DFT results

| compound | symmetry | system | functional | remark | result | experiment |
|---|---|---|---|---|---|---|
| 2H-SnS2 | No. 164 | atomically thin sheet, N = 5 layers | HSE06@PBE | - | electron affinity 4.95 eV | SnS2 (P-3m1): electron affinity 4.2 eV |
| PdRhLaSbAs | No. 129 | - | SevenNet-0 (machine-learned potential) | without LO-TO splitting | top zone-centre optical mode 197 cm-1 | - |
| Ru5Zr4Sc(110) slab | No. 123 | thickness t = 4.6 Å | hybrid DFT (HSE06) | doubtful: it includes the strain energy of another functional's geometry | E_surf 2.31 J m⁻² | - |
| NiPt2 | No. 139 | - | DFT (PBEsol) | - | cell volume per atom 13.6 Å^3/atom | - |
| BiScSe3 | No. 160 | - | r2SCAN+D3(BJ) | - | heat of formation -1.18 eV/atom | - |
| PtVS4 | No. 12 | atomically thin sheet, N = 2 layers | v2-sregTM | - | E_vac − EF 6.04 eV | - |
| Co2Fe4Ti7 | No. 12 | - | DFT (r2SCAN) | doubtful | heat of formation -0.18 eV/atom | - |
| In2ZnBa5 | No. 55 | - | SevenNet-0 (machine-learned potential) | - | G_VRH 8.14 GPa; polycrystalline Young's modulus (Hill) 21.48 GPa; Poisson's ratio (Hill) 0.319; speed of sound (longitudinal, polycrystalline) 2.523 km/s; shear sound speed (polycrystalline) 1.301 km/s; θD from elastic constants 124.4 K | - |
| TiSi2C3 | No. 8 | neutral V_Ti (site 2 of 2), 48-atom supercell | ωB97X | - | calculated widest DOS gap near the Fermi level EF 5.773 eV; calculated electronic gap between occupied and empty levels 5.773 eV | - |
| Cu2RhSc | No. 123 | neutral Rh_Cu, 32-atom supercell, elemental reference states | hybrid DFT (HSE06) | doubtful: it includes the strain energy of another functional's geometry | ΔEf -1.42 eV | - |
| ZnPdPt2Mg4 | No. 12 | - | DFT (PBEsol) | - | a 7.709 Å; cell length b 4.461 Å; unit cell dimension c 7.740 Å; density 8.707 g cm⁻³; average nearest-neighbor distance ⟨dNN⟩ 2.709 Å; average distance from Zn to its 14 nearest neighbors 2.917 Å | - |
| Mo5W4Zr | No. 123 | - | PET-MAD-S 1.6 (machine-learned potential) | - | elastic stiffness coefficient c44 75.90 GPa; Poisson's ratio (Hill) 0.302; speed of sound (longitudinal, polycrystalline) 4.871 km/s; shear sound speed (polycrystalline) 2.595 km/s; θD from elastic constants 339.3 K | - |